Computed values

## YCu$_{3}$(OH)$_{6}$Cl$_{3}$ in P$\bar{3}$m1
DFT (r2SCAN) results
d(log moment)/d(log volume): 0.01
bulk modulus B: 65.3 GPa

## Sc$_{6}$ZrAl in Cmmm
DFT (r2SCAN) results
d(log moment)/d(log volume): 1.86
bulk modulus B: 62.0 GPa